DFT results

| Compound | Case | Functional | Remark | Barrier to jump into a neighbouring Hf vacancy [eV] |
|---|---|---|---|---|
| Ru on Hf's site in amorphous Hf41Si11N48 | mean over sites | PBEsol on r2SCAN geometries | not checked against measurements; a learned potential made the glass; the electronic state varies in some hops; some hops don't start from their lowest state; sites were chosen for an easy hop of the host's atom | 1.06 |